Computed values

r²SCAN+rVV10 predicts that Fe single atom on defective free-standing 1H-MoS<sub>2</sub> monolayer with a four-atom vacancy (1 Mo + 3 neighbouring S) cut from the upper side (adatom arriving from the upper side, at its relaxed position) has a Bader charge of Fe of 0.70 e, a Hirshfeld moment of Fe of 2.71 μB, a net spin moment of 2 μB, a shortest Fe-S distance of 2.21 Å and a shortest Fe-Mo distance of 3.01 Å.